Computed values

We ran HSE06 on r2SCAN+rVV10 geometries on an unsupported 6-cation-layer Hf0.5Zr0.5O2 (100) slab cleaved from the monoclinic P21/c phase (Hf and Zr in alternate planes, at +1.5% biaxial strain, bare) (remark: this method missed its lab check; the k-mesh can miss a band edge) and found that its ionisation energy I from bulk Ev (mean of top and bottom faces) is 8.63 eV. When an unsupported 5-cation-layer HfO2 (-111) slab cleaved from the monoclinic P21/c phase (with 1 × (O replaced by 2 F) on each face per 44 Å² cell) is calculated with r2SCAN+rVV10 (remark: the same calculation in HSE06 missed its lab check; the k-mesh can miss a band edge), the ionisation energy I from bulk Ev (mean of top and bottom faces) is 7.40 eV. We ran HSE06 on r2SCAN+rVV10 geometries on an unsupported 6-cation-layer ZrO2 (100) slab cleaved from the monoclinic P21/c phase (with 1 × (O replaced by 2 F) on each face per 28 Å² cell) (remark: this method missed its lab check; the k-mesh can miss a band edge) and found that its ionisation energy I from bulk Ev (mean of top and bottom faces) is 9.77 eV.